First-principles data

Crystal	Symmetry	Case	Method	Remark	Result
wurtzite AlN	P63mc	neutral N vacancy, 36-atom cell	r²SCAN	-	total spin magnetic moment of the cell 1 Bohr magnetons; maximum site-projected spin moment 0.103 Bohr magnetons
CuIn$_2$O$_4$	I4$_1$/amd	neutral In vacancy, 28-atom cell	HSE06	-	total spin magnetic moment of the cell 7 Bohr magnetons; maximum site-projected spin moment 0.931 Bohr magnetons
Zr3SiO8	Cmmm	Bi substituting for Zr (site 2 of 2), 1 in 6	HSE06	doubtful	total spin magnetic moment of the cell 0.000 Bohr magnetons; maximum site-projected spin moment 0.000 Bohr magnetons
ordered InP$_{0.75}$Sb$_{0.25}$	P3m1	neutral In vacancy (site 3 of 4), 32-atom cell	PBE+D3	doubtful: the moment doesn't fit the electron count, so bands are partly filled on this k-mesh	total spin magnetic moment of the cell 1.179 Bohr magnetons; maximum site-projected spin moment 0.245 Bohr magnetons
ordered In$_{0.4}$Al$_{0.6}$As	Cm	neutral In vacancy, 30-atom cell	PBEsol	doubtful	total spin magnetic moment of the cell 0.435 Bohr magnetons; maximum site-projected spin moment 0.058 Bohr magnetons
YScTa$_2$O$_8$	P2	neutral Ta vacancy (site 1 of 2), 24-atom cell	PBEsol	-	total spin magnetic moment of the cell 5 Bohr magnetons; maximum site-projected spin moment 0.662 Bohr magnetons
InAlN2	Pmc21	neutral In vacancy, 32-atom cell	PBEsol	-	total spin magnetic moment of the cell 3 Bohr magnetons; maximum site-projected spin moment 0.431 Bohr magnetons
Mg5Zn2O7	C2/m	neutral Mg vacancy (site 3 of 3), 42-atom cell	PBE+D4	doubtful	total spin magnetic moment of the cell 2 Bohr magnetons
B6O	R-3m	N substituting for O, 25% N	r²SCAN	-	total spin magnetic moment of the cell 0.999 Bohr magnetons; maximum site-projected spin moment 0.408 Bohr magnetons
ordered CuGa$_{0.5}$Al$_{0.5}$O$_2$	C2/m	neutral Al vacancy, under +2.4% of biaxial strain in the (10-10) plane, 32-atom cell	r²SCAN+rVV10	-	total spin magnetic moment of the cell 3 Bohr magnetons; maximum site-projected spin moment 0.285 Bohr magnetons
gamma-Ge$_3$N$_4$	-	C substitutional on N, 1 in 16	LDA	doubtful: the cell isn't fully relaxed	total spin magnetic moment of the cell 0.493 Bohr magnetons; maximum site-projected spin moment 0.207 Bohr magnetons
Ga$_3$Al$_3$As$_5$Sb	P3m1	neutral As vacancy (site 2 of 5), 48-atom cell	r²SCAN+rVV10	doubtful: the moment doesn't fit the electron count, so bands are partly filled on this k-mesh	total spin magnetic moment of the cell 0.770 Bohr magnetons; maximum site-projected spin moment 0.051 Bohr magnetons
HfZrS3Se	Pm	Cl substituting for S (site 3 of 3), 1 in 12	PBE	doubtful	total spin magnetic moment of the cell 0.000 Bohr magnetons; maximum site-projected spin moment 0.000 Bohr magnetons
SiC$_4$	R3m	N substitutional on C (site 8 of 8), 1 in 32	HSE06+D3(BJ)	doubtful	total spin magnetic moment of the cell 0.000 Bohr magnetons; maximum site-projected spin moment 0.000 Bohr magnetons
GaAlS3	C2/m	Ge substituting for Ga, 16.7% Ge	PBE	-	total spin magnetic moment of the cell 0.927 Bohr magnetons; maximum site-projected spin moment 0.131 Bohr magnetons
ordered Ge$_{0.25}$Si$_{0.75}$O$_2$	C2	N substitutional on O (site 2 of 4), 12.5% N	revPBE	-	total spin magnetic moment of the cell 1 Bohr magnetons; maximum site-projected spin moment 0.556 Bohr magnetons
Mg2GeSiN4	I-4	neutral Si vacancy, 40-atom cell	r²SCAN	-	total spin magnetic moment of the cell 4.001 Bohr magnetons
2-MnP$_4$	P$\bar{1}$	Fe substitutional on Mn, 25% Fe	WC	doubtful: the moment doesn't fit the electron count, so bands are partly filled on this k-mesh	total spin magnetic moment of the cell 0.897 Bohr magnetons; maximum site-projected spin moment 0.597 Bohr magnetons
WMo$_2$S$_4$Se$_2$	P3m1	neutral Mo vacancy (next to 6 S), 36-atom cell	vdW-DF	doubtful: the moment doesn't fit the electron count, so bands are partly filled on this k-mesh	total spin magnetic moment of the cell 1.754 Bohr magnetons; maximum site-projected spin moment 0.284 Bohr magnetons
hexagonal Li$_3$P	P6$_3$/mmc	S substitutional on P, 1 in 6	r²SCAN	doubtful: the moment doesn't fit the electron count, so bands are partly filled on this k-mesh	total spin magnetic moment of the cell 0.849 Bohr magnetons; maximum site-projected spin moment 0.011 Bohr magnetons
CuBiSCl$_2$	Cmcm	Zr substitutional on Bi, 25% Zr	PBE+D3(BJ)	-	total spin magnetic moment of the cell 0.922 Bohr magnetons; maximum site-projected spin moment 0.524 Bohr magnetons
LiAgTa$_2$O$_6$	R3	neutral Ta vacancy (site 2 of 2), 40-atom cell	PBEsol	-	total spin magnetic moment of the cell 1 Bohr magnetons; maximum site-projected spin moment 0.288 Bohr magnetons
BaSr$_2$O$_3$	P$\bar{3}$m1	neutral Sr vacancy, 24-atom cell	PBEsol	-	total spin magnetic moment of the cell 2 Bohr magnetons; maximum site-projected spin moment 0.235 Bohr magnetons
C	-	substitutional B in a sheet, 1 in 32	HSE06	doubtful	total spin magnetic moment of the cell 1 Bohr magnetons
RbTlO	P4/nmm	N substituting for O, 1 in 8	PBEsol	doubtful	total spin magnetic moment of the cell 1 Bohr magnetons; maximum site-projected spin moment 0.517 Bohr magnetons
MnS	R$\bar{3}$m	neutral Mn interstitial, 28-atom cell	PBE+U	-	total spin magnetic moment of the cell 2.999 Bohr magnetons; maximum site-projected spin moment 4.442 Bohr magnetons
ordered Ga$_{0.2}$Al$_{0.8}$As$_{0.6}$Sb$_{0.4}$	Cm	neutral Al interstitial, 30-atom cell	PBE	doubtful	total spin magnetic moment of the cell 0.029 Bohr magnetons; maximum site-projected spin moment 0.001 Bohr magnetons
ordered Na$_{0.5}$Li$_{0.5}$TaO$_3$	R3	Ti substitutional on Ta (site 2 of 2), 1 in 8	PBE	doubtful	total spin magnetic moment of the cell 0.999 Bohr magnetons
ordered Ge$_{0.5}$Si$_{0.5}$O$_2$	P2$_1$/c	neutral Si vacancy, 36-atom cell	PBE+D3(BJ)	doubtful: the moment doesn't fit the electron count, so bands are partly filled on this k-mesh	total spin magnetic moment of the cell 3.536 Bohr magnetons; maximum site-projected spin moment 0.467 Bohr magnetons
HCdOCl	P63mc	N substituting for O, 1 in 8	r²SCAN+D4	-	total spin magnetic moment of the cell 1 Bohr magnetons; maximum site-projected spin moment 0.192 Bohr magnetons
In2Ga5P7	Imm2	neutral In vacancy, 28-atom cell	r²SCAN+D3(BJ)-ATM	doubtful: the moment doesn't fit the electron count, so bands are partly filled on this k-mesh	total spin magnetic moment of the cell 1.169 Bohr magnetons; maximum site-projected spin moment 0.354 Bohr magnetons
corundum-type In$_2$O$_3$	-	neutral In vacancy, 30-atom cell	LDA	-	total spin magnetic moment of the cell 3 Bohr magnetons; maximum site-projected spin moment 0.554 Bohr magnetons